Simulation summary

Within r2SCAN on r2SCAN+rVV10 geometries, an N atom (in C4H12NSi; bonded to 2 C and Si, and to Ti of the surface) of the adsorbed product of the step SiH2(NEt2)2 → SiH2(NEt2)* + NEt2* on clean (100)-oriented TiN surface (coverage 0.86 per nm²) (remark: the program warned about the relaxation's electronic state; the product may have lower forms; the hole is probably overscreened in this small cell) is found to have a Bader charge of N (with the core hole, counting its charge) of -1.33 e and an adsorbate's gain of Bader electrons with the core hole (which overstates the charge transfer) of 0.49.

Within r²SCAN, N at the O position paired with Ta at the Hf position in ordered Hf0.5Zr0.5O2 (space group Pc) (polar orthorhombic phase, Hf and Zr in alternate (001) planes, charge +2, on the O site with 2 Hf at 2.04 to 2.13 Å and 1 Zr at 2.17 Å, atom: N with 1 O at 1.55 Å, 1 Ta at 2.13 Å, 1 Hf at 2.18 Å and 1 Zr at 2.33 Å, part of the defect) is found to have a Bader charge of N (ground state) of -0.93 e.

An N atom (bonded to 5 Ti at 2.06 to 2.10 Å; 2.2 Å from the defect's centre; 4.3 Å into the electrode from the electrode's outer plane) at a Ti vacancy (4.3 Å into the electrode from the electrode's outer plane) in a stack of TiN(001)/m-ZrO2(010)/TiN(001) stack with 5.5 extra O atoms per nm² was studied in r²SCAN (remark: one small model of the interface), where its Bader charge of N (ground state) equals -1.71 e.

Within r2SCAN on r2SCAN+rVV10 geometries, an N atom (in C6H18N3Sn; bonded to 2 C and Sn; one of 2 alike) of the adsorbed product of the step O-H* + Sn(NMe2)4 → O-Sn(NMe2)3* + HNMe2 on hydroxylated wurtzite ZnO(10-10) (OH_t 3.0 nm⁻², OH_br 3.0 nm⁻², H2O 3.0 nm⁻²) (coverage 0.75 per nm²) (remark: the product may have lower forms) is found to have a Bader charge of N (ground state) of -1.29 e, a Bader charge of N (with the core hole, counting its charge) of -1.20 e, an adsorbate's gain of Bader electrons with the core hole (which overstates the charge transfer) of 0.15 and a range of the initial-state N 1s shifts over the like atoms (highest less lowest) of 0.42 eV.